DFT results

Formula, Space group, System, Functional, Formation energy [eV/atom], experiment
monoclinic PtAu2O5, "P21/c, #14", -, r2SCAN meta-GGA, -0.20, -
triclinic LaMnHfO5, "P1, #1", -, r²SCAN+U, -3.28, -
rhombohedral Ca2Ge2O6(O2), "R3, #146", -, r2SCAN meta-GGA, -2.04, -
WC-type VN, "P-6m2, #187", -, r2SCAN meta-GGA, -1.35, VN (Fm-3m): formation enthalpy = -217.2 kJ/mol (298 K)
monoclinic TiO(NO3)2, "P21/m, #11", -, r²SCAN+rVV10, -1.17, -
tetragonal CaTiAs2, "P4/nmm, #129", -, r2SCAN meta-GGA, -1.00, -
BiOF, Pbcm, -, r2SCAN meta-GGA, -1.95, -
monoclinic BaAu3GaS4, "C2/m, #12", -, r2SCAN meta-GGA, -0.76, -
tetragonal Ti3W5Ir2, "P4/mmm, #123", -, r2SCAN meta-GGA, -0.42, -
tetragonal Sm2Au9Al14, "I4/mmm, #139", -, r2SCAN meta-GGA, -0.61, -
cubic Sr2MnZrO6, "Fm-3m, #225", -, r²SCAN+U, -3.12, -
hexagonal HfCu2, "P63/mmc, #194", spin polarization neglected, r2SCAN meta-GGA, -0.10, -